First-principles data

Compound	Functional	Remark	Result
isolated Ru adatom on Cu(111) covered with 0.25 ML of I	r²SCAN+rVV10	not checked against measurements; the adatom is metastable, as it's lower once it enters or rearranges the surface; functionals disagree on its spin; the added element's arrangement is assumed	hopping diffusion barrier in the easiest direction 0.160 eV
single Mo adatom on the Mo_0.75Mg_0.25 surface alloy on Mo(110) (alloyed in the top layer only)	r²SCAN+rVV10	not checked against measurements; the added element's arrangement is assumed	hopping diffusion barrier in the easiest direction 1.764 eV; barrier for exchange with a surface atom 1.922 eV
isolated W atom adsorbed on the basal plane of single-layer 1T-HfS₂	rev-vdW-DF2	the same calculation in r2SCAN+rVV10 missed its lab check on barriers	hopping diffusion barrier in the easiest direction 0.995 eV
single Pt adatom on a pseudomorphic Pt overlayer one atomic layer thick on Ir(111)	RPBE	not checked against measurements; the added element's arrangement is assumed	hopping diffusion barrier in the easiest direction 0.232 eV
adsorbed Au monomer on the clean (0001) surface of beta-Si₃N₄	HSE06//r²SCAN+rVV10	the same calculation in r2SCAN+rVV10 missed its lab check on barriers; the surface is metastable, as it has a lower form	hopping diffusion barrier in the easiest direction 1.542 eV
single iridium adatom on the (111) surface of TiN with a full monolayer of oxygen where the next nitrogen layer would be	r²SCAN+rVV10	this method missed its lab check on barriers; the adatom is metastable, as it's lower once it enters or rearranges the surface; it may sink or react before it hops; an idealized termination	hopping diffusion barrier in the easiest direction 0.760 eV
a single Ag adatom on bare θ-TaN(0001), ending in Ta	RPBE	the same calculation in r2SCAN+rVV10 missed its lab check on barriers	hopping diffusion barrier in the easiest direction 0.115 eV
single Co adatom on one layer of pseudomorphic W on Ta(110)	DFT (PBEsol)	not checked against measurements; the added element's arrangement is assumed	hopping diffusion barrier in the easiest direction 0.616 eV